Simulation summary

When CaIrCu (Imma) is calculated with DFT (r2SCAN), the on-site magnetic moment m_Ir is 0.31 μ_B.
When the calcium zirconium tungsten nitride Ca3Zr3WN8 (R-3m, No. 166) is calculated with DFT (r2SCAN), the average net Bader charge per Ca atom is 1.47 e, the average net Bader charge per Zr atom is 2.34 e, the average net Bader charge per W atom is 2.57 e and the average net Bader charge per N atom is -1.75 e.
When TaSeS (R3m) is calculated with r²SCAN+rVV10, the average atomic basin volume of tantalum from Bader analysis is 13.3 Å3, the average atomic basin volume of selenium from Bader analysis is 25.8 Å3 and the average atomic basin volume of sulfur from Bader analysis is 23.7 Å3.
When the 237Np Mössbauer resonance in magnesium neptunium bromide MgNpBr6 (C2/m, No. 12) is calculated with r²SCAN+rVV10, the δ(Np) relative to NpAl2 is -1 mm/s.
We ran r²SCAN + SOC on the Hf-Fe-Cu-Al compound Hf2FeCu3Al2 (P3m1, No. 156) and found that its m_orb(Fe) for M ∥ c is 0.033 μ_B and its Fe orbital magnetic moment (spin quantization axis along a) is 0.033 μ_B.
When the Tm-Ir compound TmIr (Pm-3m, No. 221) is calculated with DFT (r2SCAN), the optical reflectivity R at 450 nm is 25 %, the optical reflectivity R at 550 nm is 63 %, the optical reflectivity R at 633 nm is 71 % and the optical reflectivity R at 650 nm is 71 %.
When Be3Fe4Si3O12Se (P2) is calculated with r²SCAN+U shifted to the HSE06 gap, the threshold energy for direct absorption of 1 per micrometer is 3.79 eV, the computed E_onset − Eg is 0.10 eV, the threshold energy for direct absorption of 10 per micrometer is 4.21 eV, the direct optical absorption coefficient α at λ = 589 nm is 0.00 per μm and the ideal solar cell efficiency for a 0.5 μm thick absorber with direct absorption only is 0.3 %.
We ran DFT (r2SCAN) on BaCaGa2Si2 (P63/mmc) and found that its barium electric field gradient (Vzz) is -2.49 ×10²¹ V/m², its electric field gradient asymmetry η at the barium nucleus is 0.00, its magnitude of the Ba quadrupole coupling constant is 14.2 MHz, its highest pure quadrupole resonance frequency of barium is 7.10 MHz, its calcium electric field gradient (Vzz) is 0.70 ×10²¹ V/m² and its electric field gradient asymmetry η at the calcium nucleus is 0.00.
We ran DFT (r2SCAN) on LaTiAsO2 (Cmcm, No. 63) and found that its bulk modulus K is 132 GPa.
When the manganese tin selenide MnSn5Se6 (C2/m, No. 12) is calculated with r²SCAN+rVV10, the VBM-referenced center of mass of the occupied Se 4p partial DOS is -3.49 eV.
When the Hf-Zr-Ir compound Hf2ZrIr3 (Cmmm, No. 65) is calculated with DFT (r2SCAN), the (ρλ)_max (worst transport axis) is 12.2 ×10⁻¹⁶ Ω m².
We ran DFT (r2SCAN) on the La-Pd-Ga compound La2Pd2Ga3 (C2/m, No. 12) and found that its shear modulus μ is 26.2 GPa, its modulus of elasticity is 71.2 GPa, its Poisson's ratio is 0.36, its volumetric mass density is 7.98 g/cm³, its B is 79.9 GPa and its universal anisotropy index A^U is 1.8.
When the Nb-Fe-Zn compound Nb2Fe3Zn (P63/mmc, No. 194) is calculated with DFT (r2SCAN), the d ln M/d ln V is 1.56 and the B is 166 GPa.
We ran DFT (r2SCAN) on the Mg-Hf-In compound Mg4HfIn7 (P-3m1, No. 164) and found that its real permittivity ε′ at 633 nm is -29 and its ε2 at 633 nm is 32.
We ran DFT (r2SCAN) on the Ba-Sr-Ca compound BaSr5Ca6 (Immm, No. 71) and found that its average net Bader charge per Ba atom is 0.57 e, its average net Bader charge per Sr atom is 0.77 e and its average net Bader charge per Ca atom is -0.74 e.
We ran r²SCAN+U on ZnVAs2O7 (P21/c, No. 14) and found that its computed band gap Eg is 2.1 eV.
We ran DFT (r2SCAN) on the Ag-Au-Sn compound AgAu5Sn6 (C2/m, No. 12) and found that its Im ε_inter at ħω = 3 eV is 9.7 and its Im ε_inter at ħω = 5 eV is 3.7.
We ran DFT (r2SCAN) on AgGeTeO6 (C2/c, No. 15) and found that its silver electric field gradient (Vzz) is -13.6 ×10²¹ V/m², its electric field gradient asymmetry η at the silver nucleus is 0.23, its germanium electric field gradient (Vzz) is 4.20 ×10²¹ V/m², its electric field gradient asymmetry η at the germanium nucleus is 0.25, its magnitude of the Ge quadrupole coupling constant is 19.9 MHz and its highest pure quadrupole resonance frequency of germanium is 3.30 MHz.
We ran DFT (r2SCAN) on the Dy-Co-Sn compound DyCoSn2 (P-1, No. 2) and found that its cobalt electric field gradient (Vzz) is -2.01 ×10²¹ V/m², its electric field gradient asymmetry η at the cobalt nucleus is 0.28, its magnitude of the Co quadrupole coupling constant is 20.5 MHz and its highest pure quadrupole resonance frequency of cobalt is 4.35 MHz.
We ran DFT (r2SCAN) on Na2TiS3 (C2/m) and found that its average net Bader charge per Na atom is 0.86 e, its average net Bader charge per Ti atom is 1.92 e and its average net Bader charge per S atom is -1.21 e.
When YAg(CO3)2 (C2/c, No. 15) is calculated with DFT (r2SCAN), the electron effective mass at 16° from [101] is 0.64 m_0, the b-axis electron effective mass is 0.91 m_0 and the electron effective mass at 2° from [10−1] is 1.1 m_0.
When ZnVSiO5 (P-1, No. 2) is calculated with hybrid DFT (HSE06), the computed band gap Eg is 2.8 eV.
We ran r²SCAN+rVV10 shifted to the HSE06 gap on the rubidium zinc ruthenium bromide RbZnRuBr6 (P312, No. 149) and found that its computed E_onset − Eg is 0.11 eV, its threshold energy for direct absorption of 10 per micrometer is 3.31 eV, its direct optical absorption coefficient α at λ = 589 nm is 9.2 per μm and its ideal solar cell efficiency for a 0.5 μm thick absorber with direct absorption only is 14.3 %.
We ran DFT (r2SCAN) on the Sr-Fe-Rh compound SrFe2Rh3 (P6/mmm, No. 191) and found that its bare plasma frequency ωpl is 3.57 eV, its rms band velocity at the Fermi level is 3.71 ×10⁵ m/s, its ρ0λ product is 15.6 ×10⁻¹⁶ Ω m², its minimum plasma frequency is 3.06 eV, its maximum plasma frequency is 4.41 eV and its ρλ product along the best axis is 9.54 ×10⁻¹⁶ Ω m².